First-principles data

Calculations on NbSi5C6 [P3m1] with LDA yield a formation energy per atom of -0.11 eV per atom.
With PET-MAD-S 1.6 (machine-learned potential), we obtain for HfIn5 [Cmmm] a formation energy per atom of -0.07 eV per atom.
Experiment gives BaSi2 (Pnma) a formation enthalpy of -36.6 kcal/mol (298 K). With PBEsol, we obtain for BaSi2 [I41/amd] a formation energy per atom of -0.41 eV per atom.
With WC, we obtain for LiAgTe [Cmme] (remark: doubtful: it includes the strain energy of another functional's geometry) a formation energy per atom of -0.41 eV per atom.